Relaxed structures from a DFT study of N on O's site near the interface of amorphous HfO2 on amorphous InGaZn4O7

They can include metastable forms and reference structures, such as a clean host or a free molecule. Learned potentials proposed many of the starting structures, and made any amorphous part.

A periodic cell (Ga11Hf40In11NO156Zn44, charge -1), relaxed in r2SCAN:
263
Lattice="11 0 0 0 11 0 0 0 26.5684" pbc="T T T"
O 4.389 8.607 0.105
O 10.911 7.119 0.548
O 2.935 6.424 0.617
In 1.461 2.522 0.853
O 9.674 9.502 0.885
Zn 0.132 10.779 1.051
Zn 7.245 7.164 1.16
O 6.637 9.003 1.24
O 5.183 0.139 1.341
O 6.159 5.552 1.293
O 1.898 9.984 1.306
Zn 2.834 8.334 1.429
Zn 5.81 1.938 1.451
O 1.231 4.487 1.468
In 7.942 10.585 1.57
O 10.833 1.571 1.997
Zn 4.366 5.866 1.976
O 7.768 1.612 2.055
Zn 3.357 0.067 2.174
Zn 10.159 7.943 2.19
O 2.597 1.845 2.465
O 5.302 3.366 2.604
O 8.899 4.191 2.632
Zn 5.261 9.219 2.602
Ga 9.275 2.422 2.679
Zn 6.91 4.402 2.701
O 8.411 7.227 2.791
O 4.136 7.646 2.817
Zn 1.417 5.147 3.234
Zn 0.912 1.723 3.729
O 3.388 5.344 3.66
O 0.111 6.536 3.675
In 3.663 3.155 3.801
O 7.631 10.342 3.756
N 4.255 10.403 3.842
O 10.262 9.188 3.895
In 9.08 5.688 4.138
Zn 8.184 8.563 4.296
Zn 5.9 0.208 4.411
O 9.838 1.871 4.431
O 1.614 3.476 4.427
Zn 9.494 10.935 4.5
O 7.114 4.885 4.627
Ga 3.593 7.01 4.585
O 2.211 8.353 4.614
Ga 0.415 8.024 4.771
O 1.523 0.361 5.06
O 5.023 2.09 5.071
Ga 2.93 10.036 5.074
Zn 6.344 3.396 5.486
O 8.277 7.209 5.659
O 5.048 7.389 5.672
Zn 1.043 4.653 5.923
O 10.053 4.939 5.886
Zn 9.572 3.024 6.068
Zn 6.529 6.163 6.088
O 2.368 6.06 6.291
O 9.044 10.616 6.326
O 6.071 10.859 6.418
Ga 1.279 1.316 6.608
O 0.108 7.939 6.585
Zn 5.352 8.994 6.738
Zn 4.713 1.286 6.795
O 7.768 2.478 6.775
O 0.441 2.913 6.923
O 5.381 4.546 6.897
O 3.327 9.537 6.886
Ga 7.692 0.576 7.037
In 9.485 6.592 7.324
Zn 10.274 9.583 7.369
O 2.92 1.206 7.482
Zn 3.72 5.29 7.48
Zn 2.025 7.659 7.535
O 0.437 0.151 7.785
O 7.657 5.558 7.98
O 6.364 8.365 8.342
In 6.629 3.675 8.42
O 5.296 2.041 8.521
Ga 2.627 10.474 8.459
Zn 0.651 3.868 8.687
O 10.699 5.56 8.728
O 7.701 0.314 8.836
O 3.56 6.88 8.832
O 9.432 8.401 8.755
O 2.61 4.148 8.887
O 1.592 8.984 8.943
Zn 3.354 2.364 9.204
Zn 4.63 8.393 9.429
Ga 0.289 0.923 9.468
In 6.731 6.486 9.593
O 4.203 10.275 9.597
Zn 5.731 0.572 9.684
O 10.683 2.587 9.796
In 7.724 9.363 9.8
O 2.074 0.782 9.909
O 5.366 4.91 10.043
In 10.979 8.926 10.304
O 7.387 3.149 10.429
In 3.305 5.513 10.437
O 10.144 10.864 10.384
Zn 8.25 1.377 10.475
Ga 10.279 5.91 10.455
O 8.431 6.137 10.876
O 6.05 8.015 10.85
O 4.111 2.113 11.042
O 0.524 7.092 11.112
O 6.902 10.988 11.146
Zn 5.588 3.379 11.363
O 8.941 8.871 11.5
In 3.327 10.971 11.53
Zn 8.413 4.296 11.652
O 10.411 4.546 11.718
Zn 10.773 2.63 11.758
O 1.58 9.784 11.952
O 2.288 4.594 12.062
O 3.715 6.882 12.103
Zn 2.072 7.948 12.178
Zn 9.427 10.624 12.237
O 9.095 1.599 12.306
Zn 2.75 2.664 12.375
Zn 8.302 7.393 12.542
Ga 5.174 7.945 12.555
O 4.699 9.727 12.604
O 1.021 1.825 12.959
Zn 0.566 5.456 13.048
Zn 6.364 10.781 12.975
O 5.142 4.019 13.173
O 6.546 7.032 13.416
O 3.717 0.938 13.454
O 8.177 4.109 13.571
Zn 3.477 5.126 13.602
Zn 1.044 10.859 13.685
O 6.543 1.624 13.801
O 1.391 7.114 13.785
Ga 8.274 2.276 13.873
O 9.543 6.666 13.878
O 10.2 9.971 13.882
Zn 6.473 5.094 13.982
Zn 10.745 8.121 14.328
O 7.149 9.587 14.304
O 2.944 3.207 14.379
O 10.929 4.272 14.621
Zn 4.069 10.259 14.605
Hf 4.797 2.241 14.674
O 4.512 8.206 14.747
O 2.179 9.719 14.886
Hf 1.129 2.691 14.969
O 9.32 1.532 15.191
Hf 9.273 5.253 15.33
O 3.104 5.749 15.431
Hf 2.578 7.708 15.428
Hf 8.74 10.322 15.378
Hf 6.5 7.848 15.533
O 0.982 0.853 15.589
O 7.254 5.896 15.611
O 4.753 0.69 16.018
O 5.091 3.764 16.042
O 8.466 8.343 16.115
O 8.185 3.758 16.228
O 0.64 7.941 16.158
O 7.524 0.466 16.538
O 10.244 9.996 16.63
O 1.826 3.306 16.797
Hf 1.304 10.272 16.861
O 5.369 6.569 17.019
O 5.873 9.103 17.023
Hf 3.376 4.63 17.117
O 9.807 6.018 17.109
Hf 8.718 2.068 17.229
O 2.892 8.777 17.194
Hf 6.591 4.718 17.375
Hf 10.098 8.02 17.47
Hf 5.832 0.074 17.666
O 1.938 0.69 18.08
O 10.24 3.512 18.056
Hf 4.458 7.925 18.191
O 10.147 1.026 18.287
O 7.228 2.867 18.332
O 2.951 6.228 18.302
Hf 0.897 2.298 18.506
O 4.875 4.276 18.502
O 0.334 9.377 18.647
O 7.677 5.82 18.735
O 8.739 8.66 18.908
O 7.481 0.295 19.001
O 4.709 9.884 18.968
O 5.066 1.493 19.201
O 2.302 3.798 19.205
Hf 9.562 5.11 19.176
O 0.243 6.819 19.289
Hf 9.342 10.601 19.565
O 5.617 7.415 19.827
Hf 4.171 3.229 20.085
Hf 1.815 5.667 20.073
Hf 7.195 1.994 20.324
Hf 7.645 7.679 20.285
O 8.638 3.641 20.368
Hf 1.06 8.779 20.382
O 0.622 1.991 20.506
O 2.734 7.564 20.601
O 2.378 10.312 20.589
Hf 4.337 10.973 20.559
O 10.937 4.663 20.721
O 8.975 1.128 20.829
O 8.955 6.392 20.945
O 10.861 10.345 21.048
O 5.878 3.42 21.103
O 3.319 1.671 21.195
O 3.542 4.996 21.186
O 8.332 9.507 21.266
O 6.143 0.519 21.423
Hf 10.005 2.748 21.556
Hf 4.669 7.368 21.665
Hf 1.562 0.727 21.858
O 4.695 9.438 21.88
O 6.693 7.979 22.149
O 10.942 7.981 22.05
O 1.375 5.936 22.301
Hf 10.185 5.904 22.487
O 7.834 2.541 22.642
O 5.733 5.879 22.617
Hf 6.586 10.026 22.697
Hf 9.887 9.864 22.85
O 10.807 1.156 22.933
O 1.69 3.228 22.923
Hf 6.516 4.065 22.976
O 1.581 9.721 23.035
Hf 2.903 4.659 23.126
O 10.272 3.95 23.187
O 3.552 7.298 23.358
O 8.256 5.495 23.481
Hf 1.518 7.698 23.468
O 8.274 10.901 23.492
O 4.587 3.486 23.603
O 2.308 0.996 23.805
O 8.832 8.261 23.764
Hf 7.085 7.102 24.095
O 5.709 0.638 24.229
Hf 0.512 2.455 24.491
O 10.918 6.73 24.475
O 6.058 8.911 24.482
Hf 7.741 1.475 24.636
Hf 4.037 1.899 24.842
O 2.401 5.687 24.817
O 10.73 9.707 24.765
Zn 9.112 4.12 24.887
O 7.157 3.552 24.961
O 9.523 2.091 25.096
Hf 1.813 10.423 25.051
O 5.576 6.113 25.222
O 2.107 8.389 25.294
Hf 3.881 7.143 25.468
O 2.364 2.935 25.572
O 3.651 0.024 25.707
O 10.951 4.112 25.721
Hf 9.812 8.131 25.66
O 8.089 7.151 25.953
O 0.789 0.902 26.051
Hf 5.521 10.207 26.07
O 7.373 0.197 26.186
Zn 5.91 4.426 26.247
O 5.054 2.67 26.354
Hf 1.053 5.647 26.392

A periodic cell (Ga11Hf40In11NO156Zn44, net moment 1 μB), relaxed in r2SCAN:
263
Lattice="11 0 0 0 11 0 0 0 26.5684" pbc="T T T"
O 4.407 8.646 0.175
O 10.958 7.137 0.56
O 2.952 6.492 0.654
In 1.46 2.53 0.857
O 9.703 9.502 0.86
O 6.77 8.983 1.033
Zn 0.12 10.811 1.022
Zn 7.317 7.11 1.111
O 6.137 5.568 1.317
O 1.866 10 1.335
O 5.196 0.04 1.426
Zn 5.852 1.877 1.448
Zn 2.745 8.339 1.4
O 1.285 4.499 1.468
In 7.988 10.578 1.54
O 10.837 1.591 1.997
Zn 4.383 5.996 2
Zn 3.313 0.061 2.133
O 7.78 1.575 2.095
Zn 10.163 7.94 2.186
Zn 5.283 9.169 2.255
O 2.6 1.834 2.475
O 5.332 3.305 2.608
O 8.889 4.187 2.619
Ga 9.276 2.423 2.688
Zn 6.896 4.396 2.701
O 8.413 7.214 2.774
O 4.146 7.801 2.892
Zn 1.425 5.177 3.225
O 3.409 5.412 3.632
Zn 0.907 1.751 3.738
O 0.098 6.531 3.676
O 7.576 10.276 3.708
In 3.671 3.187 3.768
O 10.237 9.18 3.888
N 4.12 10.454 3.893
In 9.061 5.672 4.134
Zn 8.167 8.535 4.301
Zn 5.9 0.079 4.393
O 9.837 1.856 4.438
O 1.641 3.506 4.41
Zn 9.476 10.923 4.498
O 7.1 4.833 4.634
O 2.171 8.358 4.622
Ga 3.562 7.015 4.661
Ga 0.372 8.01 4.782
O 4.985 1.989 5.012
O 1.456 0.369 5.08
Ga 2.796 10.031 5.163
Zn 6.311 3.32 5.452
O 8.258 7.176 5.646
O 5.045 7.375 5.702
Zn 1.03 4.662 5.915
O 10.039 4.934 5.879
Zn 9.543 3.025 6.074
Zn 6.51 6.112 6.089
O 2.378 6.074 6.263
O 8.965 10.53 6.289
O 6.032 10.822 6.398
Ga 1.227 1.321 6.638
O 0.083 7.929 6.594
O 7.738 2.441 6.748
Zn 4.681 1.266 6.777
Zn 5.345 8.964 6.777
O 0.43 2.94 6.91
O 5.333 4.481 6.855
O 3.3 9.509 6.909
Ga 7.661 0.54 7.027
In 9.453 6.583 7.329
Zn 10.232 9.577 7.383
O 2.884 1.169 7.472
Zn 3.705 5.275 7.488
Zn 1.99 7.649 7.564
O 0.316 0.192 7.777
O 7.606 5.543 7.956
In 6.589 3.655 8.404
O 6.346 8.347 8.364
O 5.264 2.013 8.5
Ga 2.627 10.464 8.49
Zn 0.629 3.866 8.693
O 10.676 5.556 8.724
O 7.672 0.295 8.826
O 3.519 6.879 8.831
O 9.402 8.386 8.761
O 2.592 4.142 8.876
O 1.531 9.012 8.925
Zn 3.333 2.356 9.201
Ga 0.261 0.918 9.479
Zn 4.617 8.368 9.463
In 6.722 6.468 9.604
O 4.189 10.256 9.61
Zn 5.714 0.569 9.694
O 10.672 2.589 9.806
In 7.702 9.353 9.818
O 2.053 0.774 9.9
O 5.339 4.896 10.014
In 10.947 8.924 10.322
O 7.37 3.142 10.412
In 3.283 5.506 10.44
O 10.109 10.864 10.391
Zn 8.242 1.371 10.468
Ga 10.272 5.905 10.457
O 8.421 6.124 10.873
O 6.041 7.999 10.867
O 4.101 2.103 11.03
O 0.525 7.087 11.099
O 6.894 10.986 11.146
Zn 5.577 3.377 11.359
O 8.932 8.863 11.51
In 3.314 10.971 11.542
Zn 8.405 4.28 11.649
O 10.404 4.547 11.722
Zn 10.769 2.631 11.77
O 1.566 9.783 11.949
O 2.281 4.588 12.064
O 3.706 6.882 12.097
Zn 2.063 7.949 12.177
Zn 9.406 10.627 12.246
O 9.085 1.605 12.304
Zn 2.753 2.663 12.383
Zn 8.293 7.38 12.549
Ga 5.161 7.944 12.579
O 4.693 9.73 12.605
O 1.021 1.825 12.965
Zn 6.357 10.783 12.979
Zn 0.553 5.46 13.055
O 5.139 4.02 13.164
O 6.541 7.025 13.425
O 3.717 0.947 13.453
O 8.175 4.112 13.572
Zn 3.474 5.13 13.599
Zn 1.036 10.864 13.692
O 6.542 1.625 13.8
O 1.388 7.117 13.786
Ga 8.273 2.28 13.876
O 9.547 6.665 13.879
O 10.197 9.975 13.882
Zn 6.472 5.086 13.992
Zn 10.743 8.126 14.327
O 7.15 9.586 14.3
O 2.949 3.215 14.386
O 10.931 4.275 14.628
Zn 4.069 10.266 14.609
Hf 4.801 2.245 14.676
O 4.512 8.206 14.737
O 2.18 9.727 14.886
Hf 1.134 2.698 14.975
O 9.323 1.534 15.191
Hf 9.28 5.26 15.341
O 3.11 5.758 15.429
Hf 2.575 7.715 15.427
Hf 8.738 10.328 15.375
Hf 6.503 7.848 15.533
O 0.983 0.862 15.596
O 7.263 5.898 15.617
O 4.753 0.694 16.018
O 5.108 3.774 16.036
O 8.469 8.347 16.115
O 8.199 3.762 16.235
O 0.64 7.951 16.159
O 7.523 0.476 16.531
O 10.242 10.008 16.628
O 1.836 3.315 16.804
Hf 1.307 10.282 16.863
O 5.375 6.572 17.021
O 5.872 9.108 17.015
Hf 3.39 4.636 17.11
O 9.817 6.027 17.124
Hf 8.727 2.067 17.228
O 2.894 8.78 17.196
Hf 6.602 4.723 17.378
Hf 10.094 8.036 17.464
Hf 5.839 0.077 17.66
O 1.949 0.697 18.083
O 10.252 3.519 18.068
Hf 4.463 7.93 18.193
O 10.162 1.036 18.291
O 7.243 2.876 18.337
O 2.963 6.228 18.302
Hf 0.912 2.307 18.509
O 4.885 4.273 18.499
O 0.323 9.397 18.649
O 7.686 5.826 18.746
O 8.742 8.669 18.912
O 7.502 0.305 18.991
O 4.726 9.885 18.969
O 5.081 1.497 19.204
O 2.316 3.8 19.22
Hf 9.57 5.113 19.181
O 0.281 6.846 19.317
Hf 9.362 10.607 19.56
O 5.63 7.417 19.829
Hf 4.184 3.232 20.086
Hf 1.847 5.678 20.072
Hf 7.21 1.995 20.312
Hf 7.658 7.677 20.281
O 8.649 3.647 20.38
Hf 1.066 8.771 20.371
O 0.637 1.999 20.516
O 2.76 7.578 20.594
O 2.39 10.31 20.571
Hf 4.349 10.975 20.555
O 10.953 4.675 20.733
O 8.987 1.128 20.836
O 8.985 6.404 20.938
O 5.894 3.419 21.106
O 10.877 10.347 21.054
O 3.331 1.67 21.196
O 3.578 5.02 21.182
O 8.346 9.514 21.277
O 6.166 0.514 21.415
Hf 10.018 2.745 21.559
Hf 4.683 7.379 21.663
Hf 1.579 0.715 21.845
O 4.709 9.443 21.884
O 10.953 7.996 22.069
O 6.709 7.978 22.152
O 1.407 5.962 22.311
Hf 10.228 5.898 22.462
O 5.734 5.886 22.649
O 7.853 2.537 22.656
Hf 6.601 10.031 22.688
Hf 9.885 9.872 22.844
O 10.835 1.167 22.94
O 1.749 3.29 22.97
Hf 6.543 4.074 22.964
O 1.637 9.739 23.027
Hf 2.969 4.715 23.138
O 10.302 3.948 23.193
O 8.277 5.495 23.444
O 3.565 7.298 23.363
Hf 1.535 7.727 23.474
O 8.28 10.9 23.52
O 4.626 3.498 23.624
O 2.333 1.019 23.799
O 8.825 8.282 23.788
Hf 7.107 7.08 24.089
O 5.714 0.611 24.215
Hf 0.542 2.484 24.48
O 10.959 6.732 24.489
O 6.029 8.884 24.494
Hf 7.763 1.516 24.621
O 10.773 9.684 24.742
Hf 4.042 1.917 24.841
Zn 9.134 4.148 24.891
O 2.47 5.7 24.866
O 7.173 3.584 24.962
Hf 1.831 10.448 25.032
O 9.54 2.11 25.095
O 5.594 6.131 25.257
O 2.155 8.424 25.297
Hf 3.92 7.193 25.478
O 2.393 2.934 25.6
O 3.668 0.047 25.738
O 10.975 4.124 25.733
Hf 9.84 8.116 25.65
O 8.165 7.038 25.922
O 0.798 0.913 26.042
Hf 5.56 10.231 25.999
O 7.335 0.296 26.214
Zn 5.902 4.419 26.257
O 5.099 2.626 26.368
Hf 1.083 5.655 26.391

A periodic cell (Ga11Hf40In11NO156Zn44, charge +2, net moment 1 μB), relaxed in r2SCAN:
263
Lattice="11 0 0 0 11 0 0 0 26.5684" pbc="T T T"
O 4.43 8.728 0.275
O 0.118 7.234 0.613
O 3.07 6.566 0.686
O 6.903 8.992 0.718
In 1.325 2.629 0.83
O 9.689 9.515 0.898
Zn 10.995 10.915 0.911
Zn 2.532 8.404 1.021
O 1.772 10.096 1.046
Zn 7.392 7.09 1.065
O 6.149 5.609 1.307
Zn 3.311 0.22 1.438
Zn 5.876 1.944 1.44
O 5.23 0.09 1.497
O 1.456 4.576 1.463
In 7.98 10.587 1.568
Zn 4.292 5.571 1.888
O 10.734 1.632 1.978
Zn 5.584 9.12 2.1
Zn 10.145 7.932 2.202
O 7.659 1.517 2.348
O 2.531 1.754 2.397
O 5.099 3.514 2.433
O 8.807 4.14 2.662
Zn 6.825 4.419 2.705
Ga 9.199 2.385 2.804
O 8.401 7.229 2.762
Zn 1.405 5.223 3.224
O 4.088 8.968 3.255
O 7.09 9.911 3.449
O 3.365 5.57 3.627
Zn 0.906 1.742 3.664
In 3.597 3.105 3.723
O 0.005 6.443 3.705
O 10.235 9.127 3.928
N 4.052 10.086 4.007
In 8.954 5.671 4.142
Zn 5.774 0.102 4.258
O 1.634 3.486 4.371
Zn 8.14 8.629 4.413
O 9.902 1.823 4.498
O 6.993 4.797 4.63
O 2.083 8.181 4.689
Zn 10.055 10.886 4.737
Ga 0.276 7.874 4.837
O 4.949 1.929 4.897
Ga 3.354 6.793 5.03
O 1.234 0.235 5.07
Ga 2.599 9.888 5.235
Zn 6.266 3.26 5.469
O 8.194 7.146 5.65
O 4.957 7.301 5.724
Zn 0.915 4.575 5.9
O 9.943 4.885 5.88
Zn 9.471 2.989 6.12
Zn 6.441 6.065 6.11
O 8.828 10.314 6.107
O 5.946 10.769 6.29
O 2.285 5.926 6.377
Ga 1.127 1.28 6.64
O 0.005 7.847 6.644
Zn 4.623 1.21 6.712
O 7.677 2.34 6.694
O 5.249 4.397 6.849
Zn 5.285 8.922 6.758
Ga 7.604 0.42 6.921
O 0.391 2.922 6.915
O 3.237 9.434 6.925
O 2.805 1.072 7.365
In 9.36 6.519 7.351
Zn 10.108 9.513 7.423
Zn 3.657 5.146 7.621
O 0.029 0.247 7.694
Zn 1.792 7.517 7.747
O 7.528 5.471 7.942
O 6.263 8.277 8.342
O 5.17 1.94 8.449
In 6.51 3.584 8.41
Ga 2.606 10.401 8.487
O 7.615 0.205 8.73
Zn 0.576 3.834 8.724
O 10.675 5.556 8.716
O 9.311 8.326 8.778
O 2.535 4.074 8.933
O 3.384 6.835 8.87
O 1.356 9.065 8.87
Zn 3.271 2.286 9.2
Ga 0.179 0.883 9.435
Zn 4.567 8.295 9.467
Zn 5.686 0.504 9.631
In 6.687 6.408 9.617
O 4.139 10.195 9.604
O 1.987 0.739 9.81
O 10.61 2.555 9.806
In 7.632 9.298 9.823
O 5.276 4.844 9.983
Zn 8.234 1.316 10.417
O 7.325 3.084 10.383
In 10.872 8.916 10.377
O 10.024 10.856 10.374
In 3.234 5.464 10.5
Ga 10.255 5.883 10.461
O 8.397 6.081 10.861
O 6.012 7.958 10.857
O 4.052 2.051 11.018
O 0.515 7.072 11.076
O 6.865 10.963 11.095
Zn 5.545 3.317 11.362
O 8.897 8.842 11.519
In 3.291 10.954 11.539
Zn 8.388 4.224 11.631
O 10.392 4.52 11.712
Zn 10.75 2.599 11.774
O 1.539 9.775 11.923
O 2.25 4.558 12.11
O 3.685 6.876 12.092
Zn 2.042 7.943 12.181
O 9.051 1.59 12.288
Zn 9.355 10.618 12.259
Zn 2.74 2.634 12.411
Zn 8.279 7.344 12.555
Ga 5.139 7.931 12.597
O 4.686 9.722 12.583
O 1.003 1.808 12.976
Zn 6.347 10.774 12.952
O 5.123 4.003 13.146
Zn 0.519 5.447 13.072
O 3.709 0.937 13.449
O 6.528 7.005 13.421
O 8.163 4.098 13.559
Zn 3.464 5.105 13.623
Zn 1.02 10.861 13.702
O 6.532 1.608 13.781
O 1.377 7.11 13.787
Ga 8.263 2.27 13.87
O 9.558 6.649 13.867
O 10.192 9.968 13.871
Zn 6.464 5.062 13.99
Zn 10.737 8.122 14.329
O 7.152 9.582 14.281
O 2.948 3.197 14.41
O 10.923 4.266 14.64
Zn 4.067 10.26 14.605
Hf 4.802 2.228 14.679
O 4.511 8.201 14.717
O 2.177 9.725 14.88
Hf 1.128 2.692 14.99
O 9.325 1.528 15.178
Hf 9.285 5.264 15.354
O 3.114 5.758 15.433
Hf 2.57 7.714 15.425
Hf 8.733 10.329 15.364
Hf 6.5 7.838 15.526
O 0.982 0.859 15.613
O 7.27 5.891 15.611
O 4.754 0.683 16.02
O 5.124 3.771 16.021
O 8.47 8.344 16.106
O 8.218 3.76 16.237
O 0.641 7.96 16.164
O 7.527 0.481 16.524
O 10.239 10.017 16.622
O 1.84 3.313 16.818
Hf 1.312 10.284 16.871
O 5.39 6.574 17.02
O 5.875 9.108 17.004
Hf 3.407 4.62 17.096
O 9.836 6.039 17.138
Hf 8.748 2.06 17.219
O 2.902 8.774 17.195
Hf 6.617 4.723 17.376
Hf 10.081 8.057 17.448
Hf 5.852 0.071 17.652
O 1.963 0.693 18.097
O 10.271 3.519 18.079
Hf 4.474 7.932 18.194
O 10.184 1.043 18.297
O 7.27 2.873 18.335
O 2.986 6.215 18.293
Hf 0.935 2.307 18.522
O 4.903 4.261 18.49
O 7.703 5.812 18.747
O 0.315 9.416 18.66
O 8.753 8.685 18.918
O 7.531 0.299 18.988
O 4.739 9.886 18.967
O 5.109 1.497 19.21
O 2.343 3.793 19.24
Hf 9.579 5.106 19.177
O 0.347 6.88 19.374
Hf 9.398 10.614 19.563
O 5.679 7.44 19.826
Hf 4.211 3.23 20.084
Hf 1.91 5.692 20.055
Hf 7.237 1.991 20.288
Hf 7.694 7.699 20.294
O 8.665 3.655 20.395
Hf 1.081 8.756 20.363
O 0.659 2.003 20.542
Hf 4.37 10.977 20.55
O 2.82 7.599 20.559
O 2.416 10.298 20.587
O 10.979 4.684 20.747
O 9.013 1.131 20.842
O 9.036 6.424 20.914
O 5.929 3.412 21.104
O 10.91 10.344 21.075
O 3.354 1.668 21.205
O 3.642 5.055 21.166
O 8.392 9.527 21.311
O 6.199 0.516 21.417
Hf 10.03 2.744 21.571
Hf 4.725 7.405 21.644
Hf 1.61 0.703 21.845
O 4.744 9.457 21.886
O 10.974 8.008 22.123
O 6.75 7.997 22.176
O 1.468 6.005 22.324
Hf 10.307 5.897 22.401
O 7.914 2.544 22.672
O 5.756 5.901 22.665
Hf 6.613 10.062 22.699
Hf 6.61 4.095 22.926
Hf 9.909 9.897 22.864
O 10.879 1.189 22.962
O 1.874 3.371 23.034
Hf 3.094 4.805 23.137
O 1.654 9.765 23.075
O 10.377 3.963 23.213
O 3.604 7.337 23.348
O 8.338 5.524 23.383
Hf 1.578 7.757 23.501
O 4.707 3.53 23.635
O 8.301 10.912 23.567
O 2.375 1.036 23.823
O 8.834 8.334 23.869
Hf 7.177 7.072 24.08
O 5.733 0.567 24.225
Hf 0.605 2.547 24.449
O 5.912 8.819 24.529
Hf 7.821 1.573 24.626
O 0.051 6.755 24.568
Hf 4.047 1.987 24.835
O 10.811 9.7 24.797
O 7.242 3.643 24.937
Zn 9.197 4.215 24.902
O 2.618 5.765 24.905
O 9.579 2.178 25.103
Hf 1.818 10.496 25.073
O 5.677 6.151 25.271
O 2.253 8.468 25.328
Hf 4.087 7.305 25.438
O 2.446 2.96 25.646
Hf 9.879 8.116 25.69
O 0.055 4.154 25.798
O 3.683 0.146 25.859
O 8.292 6.893 25.91
O 0.773 1.01 26.01
Hf 5.632 10.281 25.973
Zn 5.981 4.441 26.222
O 7.337 0.442 26.288
O 5.184 2.647 26.34
Hf 1.185 5.72 26.359
